We ran rev-vdW-DF2//r2SCAN+rVV10 on GaMe3 adsorbed on α-cristobalite SiO2(101) with 4.9 single silanols per nm² (0.61 intact molecules per nm²) (remark: the same calculation in r2SCAN+rVV10 missed its lab check) and found that its adsorption energy (negative if bound) is -0.64 eV.

When an O atom (bonded to 2 In and 1 Ga; 3.02 Å from the defect) at an O vacancy holding two H (charge +2; as one H on metal and a hydroxyl; the missing O was bonded to 2 In and 1 Zn; nearest metals In at 2.1 Å, Zn at 2.1 Å, In at 2.2 Å, Ga at 2.9 Å and Zn at 3.4 Å) in melt-quenched amorphous InGaZnO4 (quench rate 3 K/ps) is calculated with r2SCAN meta-GGA (remark: such values missed their lab check; a learned potential made the glass), the C_Q(¹⁷O) is 5.09 MHz and the quadrupolar asymmetry is 0.26.